SrSn [Cmcm] by DFT-r2SCAN -> elastic shear modulus 23 GPa, E-modulus 58 GPa
potassium orthovanadate (K₃VO₄) [I4̄2m, #121] by DFT-r2SCAN -> theoretical density 2.61 g cm⁻³, decomposition energy (negative if stable) 57 meV atom⁻¹, atomisation energy per atom 4.64 eV atom⁻¹